Calculated properties

tetragonal HgMgNa₂P in P4/nmm / r2SCAN+rVV10 / density 4.18 g/cm³ / energy above competing phases 92 meV/atom / cohesive energy 2.14 eV/atom / states at Fermi level 0.17 per eV per atom
tetragonal Pd₂SrSi₂ in I4/mmm / r²SCAN / density 6.40 g/cm³ / cohesive energy 4.63 eV/atom / states at Fermi level 0.542 per eV per atom
orthorhombic InLaO₃ / r²SCAN (remark: without LO-TO splitting) / top optical phonon 611 cm-1
monoclinic BiLiS₂ in C2/m / evGW0 from PBE / least direct gap by evGW0 1.45 eV
Zr(BO3)F in Pmma / an optimally tuned hybrid (PBE-based) / tuned share of exact exchange at short range 34.6 % / spread of the Wannier function that it's tuned on 0.98 Å²
orthorhombic Bi₂AlNaRb₂ in Ibam / r2SCAN+rVV10 / density 4.93 g/cm³ / energy above competing phases -63 meV/atom / cohesive energy 2.44 eV/atom
BaPoO3 in R-3c / HSE / energy of formation -1.76 eV/atom
tetragonal Zn₂PI in I4̄2d / r2SCAN+rVV10 / net moment 0.00 μB/atom